Simulation summary

alpha-Mg₂C₃ was studied in DFT-HSE06, where its calculated bandgap energy equals 2.4 eV.
The (101) surface of NiCuIn4 (P4/mmm) (3.6 Å film) was studied in DFT-PBEsol (remark: doubtful), where its WF equals 4.1 eV.
Within r2SCAN+D3(BJ), TaSn₃S₈ (P2/m) is found to have a density of states N(E) averaged over approximately EF ± 0.4 eV of 0.168 states/eV per atom.
A neutral missing molybdenum atom (V_Mo) in Mo₂Ru₃Si₃Ge₂ (P2/m) (30-site supercell, all Δμ = 0 relative to the elemental phases) was studied in DFT-PBEsol (remark: doubtful: this method may have relaxed the cell to another structure than the given one), where its defect formation enthalpy ΔHf equals 0.9 eV.
Within r2SCAN+SOC, substitutional lithium on the indium site (Li_In) in rock-salt InSe (1 of 16 replaced) is found to have a substitutional energy of -1.7 eV.
A (101)-oriented slab of Nb₄CrSi₃ (~9 Å thick, outermost Nb replaced by V) was studied in DFT-r2SCAN, where its calculated bandgap energy equals 0.0 eV.
Mn₂Ge(001) surface (I4/mmm) (6.1 Å thick) was studied in DFT-HSE06 (remark: doubtful: the cells may be in different spin or electronic states, so their differences needn't come from the stated change), where its density of states N(E) averaged over approximately EF ± 0.2 eV equals 0.252 states/eV per atom, its spin polarization near the Fermi level equals 5.49 % and its largest single-site spin moment (m_max) equals 3.903 Bohr magnetons.
MnCuGa(112̄0) surface (P6̄m2) (10.2 Å thick) was studied in DFT-PBEsol, where its magnetic moment equals 1.0 μB per atom.
Substitutional niobium on the tin site (Nb_Sn) in ilmenite-type CaSnO₃ (1 of 8 replaced) was studied in DFT-r2SCAN, where its substitutional energy equals -2.3 eV.
Within r2SCAN+D3(BJ), a neutral selenium-on-sulfur antisite (Se_S) (site 2 of 2) in WMo₃S₄Se₄ (P6̄m2) (36 atoms/cell) is found to have a calculated max. energy gap near EF of 0.708 eV and a calculated energy gap between occupied and unoccupied states of 0.708 eV.
Within DFT-HSE06, Sn substituting for In (next to 2 As and 2 P) in In3Ga2P4As (I-4m2) (1 in 9) is found to have a calculated max. energy gap near EF of 1.169 eV and a calculated energy gap between occupied and unoccupied states of 0.000 eV.
Within PET-OMat-S (machine-learned potential), SrMg₅In₆ (Cmmm) (remark: doubtful: it relaxed to a cell whose proportions differ from the given one's by over 8%) is found to have a volume per atom of 25 Å^3/atom.
In2Ga4As3Sb3 (P31m) was studied in DFT-PBEsol, where its calculated energy gap between occupied and unoccupied states equals 0.000 eV.
Ti₂V₂Mn (I4/mmm) was studied in PET-OMat-S (machine-learned potential), where its volume per atom equals 14 Å^3/atom.
Ba₃As (R3̄m) was studied in DFT-r2SCAN, where its unit-cell edge length a equals 4.720 Å, its length of lattice vector c equals 36.44 Å, its crystallographic density Dx equals 3.449 g/cm3, its mean NN distance equals 3.609 Å and its shortest interatomic distance equals 3.239 Å.
Within DFT-PBEsol, a neutral missing antimony atom (V_Sb) (site 2 of 3) in Ga₆PAs₂Sb₃ (Cm) (36-site supercell, all Δμ = 0 relative to the elemental phases) (remark: doubtful) is found to have a defect formation enthalpy ΔHf of 2.3 eV.
Within DFT-HSE06, LiFeHf₂O₆ (R3) (remark: doubtful: two programs disagree under PBEsol) is found to have a heat of formation of -2.8 eV per atom.
Within DFT-PBEsol, Hg₂ZnSTe₂ (I4̄m2) is found to have a volume per atom of 29 Å^3/atom.
Within BEEF-vdW, Ge substituting for Al (next to 8 Al and 4 Ti) in Ti2AgAl5 (P4/mmm) (1 in 20) is found to have a density of states N(E) averaged over approximately EF ± 0.4 eV of 0.462 states/eV per atom.
Within MS1, a neutral Cl vacancy in Cs2RuCl2Br4 (I4/mmm) (36-atom cell, from the pure elements) (remark: doubtful: it includes the strain energy of another functional's geometry) is found to have a defect formation enthalpy ΔHf of 1.7 eV.
Within DFT (LDA), a neutral missing calcium atom (V_Ca) in CaAl₂As₂ (R3̄m) (65-site supercell, all Δμ = 0 relative to the elemental phases) (remark: doubtful: it includes the strain energy of another functional's geometry) is found to have a defect formation enthalpy ΔHf of 3.4 eV.
Substitutional sodium on the lead site (Na_Pb) (site 2 of 7) in Pb₇S₃Se₃Te (Cm) (1 of 21 replaced) was studied in DFT-r2SCAN, where its substitutional energy equals -0.6 eV.
Within DFT-r2SCAN, a neutral N interstitial in ScIn2AlN4 (R-3m) (32-atom cell) is found to have a calculated max. energy gap near EF of 1.005 eV and a calculated energy gap between occupied and unoccupied states of 0.000 eV.
Within DFT-HSE06, SrCo₂Sb₂(100) surface (I4/mmm) (8.6 Å thick) is found to have a calculated bandgap energy of 0.0 eV.